Computed values

ScNi3 (P-4m2) by DFT-r2SCAN -> crystallographic density Dx 7.19 g/cc, signed distance to the hull of all other phases (positive above) 19 meV atom⁻¹, crystal binding energy relative to isolated atoms 4.88 eV/atom, D(EF) 0.77 per eV per atom
Ca7Cu8NiO16 (Amm2) by r²SCAN+U -> G 46 GPa, modulus of elasticity in tension 122 GPa
FH4In3O6 (P2_1/m) by HSE06+D3 -> net magnetic moment μ 0.00 μB per atom
Ba39TcBi16O16 (I4/mmm) by r²SCANh (remark: the magnetic order is undecided) -> net magnetic moment μ 0.07 μB per atom